- gas-phase reaction BiH2(iPr) → BiH2 + iPr: a collision-limit estimate on CCSD(T)//PBE0-D3(BJ) (remark: not checked against measurements) common logarithm of an upper bound on the high-pressure-limit rate constant in s⁻¹ at 200 °C -1.6, common logarithm of an upper bound on the high-pressure-limit rate constant in s⁻¹ at 300 °C 1.9, common logarithm of an upper bound on the high-pressure-limit rate constant in s⁻¹ at 400 °C 4.4
- gas-phase reaction Zn(thd)2 → Zn(thd) + thd, thd: 2,2,6,6-tetramethyl-3,5-heptanedionato: a collision-limit estimate on ωB97M-V//PBE0-D3(BJ) (remark: not checked against measurements) common logarithm of an upper bound on the high-pressure-limit rate constant in s⁻¹ at 200 °C -24.8, common logarithm of an upper bound on the high-pressure-limit rate constant in s⁻¹ at 300 °C -16.6, common logarithm of an upper bound on the high-pressure-limit rate constant in s⁻¹ at 400 °C -10.8